With transition-state theory on r2SCAN+rVV10, we obtain for the reaction Ru(EtCp)* + H2 → RuH(EtCp)* + H* (with that H on an atom that held the fragment) on methylated amorphous SiO2 (a model of SiOCH), with 2.8 Si-CH3 and 1.4 OH per nm², carrying the product of O-H* + Ru(EtCp)2 → O-Ru(EtCp)* + EtCpH (1.45 nm² cell, gas at 10 Pa) (remark: not checked against measurements; one patch of a glass that a learned potential made; the precursor's own reaction is doubtful; the slab may have a lower form) a Arrhenius activation energy of the reaction from the adsorbed state (250 °C) of 0.93 eV, a log10 of the prefactor of the reaction from the adsorbed state in s⁻¹ (250 °C) of 13.2, a log10 of the rate constant of the reaction from the adsorbed state in s⁻¹ (250 °C) of 4.2 and a log10 of the forward rate per site in s⁻¹, ignoring the reverse reaction (250 °C) of -1.9.